Crystal	System	Functional	Remark	Energy relative to AbC AccA stacking [meV per unit cell]
bilayer of GaSe-type Ga2SeTe (Se-Ga-Ga-Te from the bottom) on ZrSe2 in AbC CbbC stacking	bottom-up stacking notation, uppercase anions, strained into a commensurate 1×1 cell	HSE06-D3(BJ) on r2SCAN+rVV10 geometries	not checked against measurements; sensitive to the layer spacing, which this method didn't relax	122.23